Computed values

rhombohedral LaSbAl2O6 [#155] / PBEsol / volume 11 Å³ per atom